crystal & space group & method & result \\
\hline
Fe1 Na1 O4 Pt1 & Pmc2₁, #26 & r2SCAN+U & density 7.45 g/cm³; energy above competing phases -21 meV/atom \\
norbergite-type Al₃BO₆ & - & HSE06 & volume 8.2 Å³ per atom \\